Simulation summary

With r2SCAN, we obtain for a Ga atom (bonded to 4 O; to 5 O without the defect; 3.60 Å from the defect) at interstitial H (charge -1; as a hydroxyl; nearest metals Ga at 2.4 Å, Ga at 2.6 Å, Zn at 2.9 Å, In at 2.9 Å and Zn at 3.0 Å) in InGaZnO₄ with an amorphous structure (remark: not checked against measurements; a learned potential made the glass; it may ionize in a larger cell; metals trap two of the electrons, and in HSE06 such forms are almost never as stable as charge +1; includes a lasting rearrangement of the glass; without the cell's charged background, about 0.2 eV higher per unit of positive charge; with the core hole its sign may differ) an initial-state contribution to the Ga 1s binding energy shift from the average over Ga atoms in the defect-free film of -0.13 eV and an initial-state chemical shift of the Ga 1s XPS binding energy from the same atom's defect-free value of 0.30 eV.